First-principles data

We ran rev-vdW-DF2 on gaseous InC8H22N3, the monomer of In2(NHtBu)2(NMe2)4 (from the crystal with space group P21/c, 2 formula units per primitive cell, hypothetical packing copied from the Al analogue) and found that its dipole moment is 1.38 D.